First-principles data

PBEsol on HSE06 geometries predicts that P on C's site next to interstitial H in 4H-SiC in P63mc (4H polytype, charge +1, spin 1/2, on the hexagonal site of C, about Cs symmetry, nucleus: Si with 4 C at 1.87 to 1.89 Å, 4.08 Å from the atom with the most spin, mean of 2 alike) (remark: this charge is never the stable one; the isotropic part lacks core polarization) has a ²⁹Si Fermi contact term of -16.8 MHz and an axial spin-dipolar term b of the ²⁹Si A-tensor (A∥ = a_iso + 2b) of -1.55 MHz.